Computed values

asymmetric 40.5° grain boundary (5 -14 3)/(-5 -13 6) (Σ23) in CsCl-type RhAl / r2SCAN + Landauer transport (remark: this method missed its lab check on pure metals' clean boundaries; a form of nearly equal energy has another resistance; may not be converged) / specific resistance: 3.53 fΩ m² / mean electron reflection probability (incident from the (5 -14 3) grain): 61.3 % / mean electron reflection probability (incident from the (-5 -13 6) grain): 60.1 % / Landauer conductance per area: 0.1719 ×10¹⁵ S/m²
alpha-quartz O2Si (P3_221, trigonal), germanium substitutional on silicon neighboring a carbon substitutional on silicon, charge state 0, C1 symmetry / RPBE at r2SCAN's lattice / mean distance from C to 4 O neighbours (for the defect's C): 1.407 Å
wurtzite AlN (P63mc), interstitial C, charge 0, spin 1, about Cs symmetry, nucleus: N with 4 Al at 1.88 to 1.92 Å, 2.9 Å from the atom with the most spin / HSE06 (remark: the ground state is unsure) / isotropic ¹⁴N hyperfine coupling a: 7.76 MHz / axial ¹⁴N hyperfine coupling b (A∥ = a + 2b): 1.14 MHz / quadrupole coupling eQVzz/h of ¹⁴N: 0.15 MHz / field-gradient asymmetry η: 0.13 / net spin on the atom (in its Voronoi cell): 0.046 electrons / net s spin on the atom (in its PAW sphere): 0.005 electrons
fragmentation Ta(HBr)(NH2)Br(a) → Ta(NH2)Br(a) + HBr(a) on (10-11)-oriented ε-TaN with nitrogen termination / harmonic transition-state theory on optB88-vdW//rev-vdW-DF2 (remark: the same calculation in rev-vdW-DF2 missed its lab check on barriers) / log10 of the forward rate constant in s⁻¹ (200 °C): 11.8 / log10 of the forward rate constant in s⁻¹ (300 °C): 11.9 / log10 of the forward rate constant in s⁻¹ (400 °C): 12.0 / log10 of the backward rate constant in s⁻¹ (300 °C, per site at unit coverages): 7.8
gas-phase pre-insertion complex of Al(CH3)2Cl and SiF2 leading to Al(SiClF2)(CH3)2, spin singlet / ωB97X-D3(BJ) / entropy at 298 K and 1 bar relative to the separated reactants: -167.6 J/(mol K) / Al-F distance (additional bond between the two reactants): 1.87 Å / Al-F Mayer bond order (additional bond between the two reactants): 0.50 / total Hirshfeld charge on the first reactant's atoms: 0.03 e
W_4 on O-terminated TiN(111), O filling every site of the next N layer, lowest-energy isomer identified, without surface reaction / PBEsol (remark: the same calculation in r2SCAN+rVV10 missed its lab check; rests on an intact structure that is metastable against reacting with the surface; an idealized termination) / energy to detach one atom as an isolated adatom: 1.54 eV / energy to split into adsorbed clusters of 2 and 2 atoms: 3.82 eV
gaseous SnCl4(SMe2), name: tetrachloro(dimethyl sulfide)tin / ωB97X-D3(BJ) / Hirshfeld charge on the Sn atom: 0.48 e / least positive Hirshfeld charge on one Cl atom: -0.21 e / most positive Hirshfeld charge on one Cl atom: -0.18 e / Hirshfeld charge on the dimethyl sulfide ligand: 0.27 e
hafnon (HfO4Si), hafnium vacancy defect, lowest formation energy configuration for each q / DD-r2SCAN (remark: not checked against measurements) / lowest principal value of the elastic dipole (positive if it expands the crystal) (charge -2, Fermi level at the valence band top): 2.2 eV / middle principal value of the elastic dipole (positive if it expands the crystal) (charge -2, Fermi level at the valence band top): 14.9 eV / highest principal value of the elastic dipole (positive if it expands the crystal) (charge -2, Fermi level at the valence band top): 16.1 eV
monoclinic HfO2 (P21/c), Mn on Hf's site, charge -1, spin 2, about C1 symmetry, nucleus: O with 2 Hf at 1.99 to 2.06 Å and 1 Mn at 2.15 Å, 2.15 Å from the atom with the most spin / HSE06 / principal ¹⁷O hyperfine value (smallest in size): -11.1 MHz / principal ¹⁷O hyperfine value (middle in size): -11.9 MHz / principal ¹⁷O hyperfine value (largest in size): -17.5 MHz / core-polarization part of the isotropic ¹⁷O hyperfine coupling: 1.60 MHz
polar orthorhombic ZrO2 (space group Pca2_1) with 6.25% of the cations replaced by Y and 6.25% by Ta, (001) thin film under 0% epitaxial strain, equal biaxial, one Zr28Y2Ta2O64 SQS supercell, single-domain, Cartesian 1 along the longest lattice vector of the polar cell, 3 along +P with fluorite as the zero of polarization / PBEsol (remark: not checked against measurements) / elastic constant C11: 356 GPa / elastic constant C22: 370 GPa / elastic constant C33: 357 GPa / elastic constant C23: 125 GPa / elastic constant C13: 111 GPa / elastic constant C12: 142 GPa
amorphous Si3N4 with one added Ca atom, defect charge 0, energetically preferred site of each cell, arithmetic mean over cells / r²SCAN (remark: a learned potential made the glass; the guest binds to a flaw of the glass in some cells) / Bader charge of Ca: 1.57 e / net spin moment: 0 μB
rearranged form of bare β-Si3N4(0001), recoil ejection of N from the surface, kick 50° from the outward normal at a random open azimuth to the N atom, which has 2 N-Si bonds to the surface and is outermost, 1.50 nm² cell at 0 K, one trajectory after a recoil of 10.76 eV / r2SCAN molecular dynamics / force pulling the N back (at 6.85 fs): 3.26 eV/Å / force pulling the N back (at 15.08 fs): 4.00 eV/Å / force pulling the N back (at 28.74 fs): 1.33 eV/Å / force pulling the N back (at 53.35 fs): 0.13 eV/Å